Computed values

Ag3Ba2LiY2 (I4mm, No. 107), -1% axial strain in the [001] direction
functional: MACE-MPA-0 (machine-learned potential)
volume: 29.4 Å³/atom